First-principles data

WC-type TaC [P6̄m2] was studied in hybrid DFT (HSE06), where its formation enthalpy equals -0.26 eV/atom. In the lab, TaC (Fm-3m) shows a formation enthalpy of -35 kcal/mol (298 K). Within PBEsol+SOC, ReInAl2 [I4/mmm] (on the lattice of MnInAl2) is found to have a density of electronic states g(E) within roughly 0.2 eV on either side of the Fermi level of 0.589 states/eV per atom.